First-principles data

DFT-PBEsol predicts that a neutral Se-on-Sn antisite in PbSnSe2 in R-3m (28-atom cell) has an average nearest-neighbor outward relaxation at the defect site of 0.002 Å and a maximum atomic displacement in the host lattice of 0.271 Å.